DFT results

Task: estimate the DFT (PBEsol) result for the nonpolar orthorhombic Pbcn polymorph of Hf0.75Zr0.25O2 at an Ga cation fraction of 12.5% and a compensating O-vacancy site fraction of 3.12% (stress-free, one quasi-random Hf21Zr7Ga4O62 cell) (remark: not checked against measurements).
Answer: pseudocubic lattice parameter, shortest axis 4.925 Å, second-longest pseudocubic lattice parameter 5.169 Å and longest edge of the pseudocubic cell 5.627 Å

Q: What does r2SCAN-D4/SMD//B3LYP-D4 with no outer waters give for the aqueous conversion of [Zr(C3H7NO2)(OH)4(H2O)] (distorted octahedral, singlet, ligand bound by 1 carboxyl O, protonated at amine N) to [Zr(C3H6NO2)(OH)3(H2O)2] (capped octahedral, singlet, ligand bound by 1 amine N and 1 carboxyl O) (balanced by liquid water; ligand, in any protonation state: β-alaninate) (remark: not checked against measurements)?
A: The ΔG°(25 °C) is 20.4 kJ mol⁻¹.

Q: What does DFT (PBEsol) give for a single Mn adatom at an A step (with a square microfacet) of Hf(0001) (remark: functionals disagree on its spin)?
A: The nearest-neighbour distance to Hf at the foot of the step is 2.41 Å and the magnitude of the Hirshfeld spin moment at the step's foot is 0.00 μ_B.

Task: estimate the ωB97X-D3(BJ) result for the entrance-channel complex of the gas-phase GaH2F + AlH3 → GaH3 + AlH2F exchange reaction (singlet).
Answer: length of the Ga–F bond that is cleaved in the reaction 1.76 Å, MBO of the Ga–F bond that breaks in the reaction 0.95, length of the Al–H bond that is cleaved in the reaction 1.75 Å, MBO of the Al–H bond that breaks in the reaction 0.47, gallium–hydrogen distance for the bond that the reaction forms 1.73 Å and bond order (Mayer) of the Ga–H bond formed on going from reactants to products 0.47

Task: estimate the LC-ωPBE result for a Si dangling bond backed by three O close to the nitrided-SiO2/Si0.75Ge0.25(110) interface, with Si0.75Ge0.25(110) strained to match Si (6.1 Å into the amorphous SiO2 from interface 1, total charge 0, reaction: Si• + H2O → Si-OH + H) (remark: one path at one site in one model; the bonds that change differ from those named; only one step of a longer route, starting from an intermediate; the products have a lower arrangement; not checked against measurements).
Answer: relative energy of the final state (zero: separated neutral dangling bond and H2O gas molecule) -0.54 eV

Q: What does HSE06 on r2SCAN geometries give for an H atom (neighbours In at 1.83 Å (which has 4 O), In at 2.13 Å (5 O), In at 2.39 Å (4 O); nearest O at 2.76 and 2.79 Å) at an O vacancy holding one H (charge +1; as H on metal; the missing O was bonded to 4 In; nearest metals In at 2.0 Å, In at 2.3 Å, In at 2.4 Å, In at 2.8 Å and In at 4.0 Å) in amorphous form of In2O3 (remark: such values missed their lab check, which had only other elements; a learned potential made the glass)?
A: The ²H quadrupole coupling constant C_Q is 0.041 MHz and the electric-field-gradient (EFG) asymmetry η is 0.50.

Q: What does RPBE//r2SCAN+rVV10 give for the etch step *OH + *OH → *O + H2O(g) (H2O forming from OH and a neighbouring OH; once the site has reacted with 2 HBr) on bare monoclinic ZrO2(001) (1.07 nm² cell) (remark: not checked against measurements; the initial surface may have a lower form; the product is barely a minimum; the surface is metastable, as it has a lower form)?
A: The reaction energy with the products still adsorbed is 0.01 eV.

Q: What does LAK on r2SCAN geometries give for an O atom (bonded to 1 In and 3 Zn; 3.08 Å from the defect) at an O vacancy (charge 0; the missing O was bonded to 3 In and 1 Zn; nearest metals Zn at 1.6 Å, In at 2.1 Å, In at 2.3 Å, In at 2.8 Å and In at 2.9 Å) in amorphous In-Ga-Zn oxide (In:Ga:Zn = 5:1:6) (remark: such values missed their lab check; a learned potential made the glass)?
A: The ¹⁷O quadrupole coupling constant (C_Q) is -2.45 MHz.